DFT results

Within DFT-HSE06, MnFeAu4Ga2 (P4/mmm, #123) (at the lattice parameters of MnFePt4Ga2) is found to have a computed E_gap of 0.00 eV.

InGaTeS5 (P1, #1) was studied in WC, where its computed E_gap equals 1.67 eV.

Within DFT-r2SCAN, Ni2Ag2In5Bi (P3m1, #156) ((0001) plane strained biaxially by +1.5%) is found to have a computed E_gap of 0.00 eV.

Within DFT-PBEsol, LaCu2BiO2Te2 (Cm) (remark: doubtful: it relaxed to a cell whose proportions differ from the given one's by over 8%) is found to have a computed E_gap of 0.40 eV.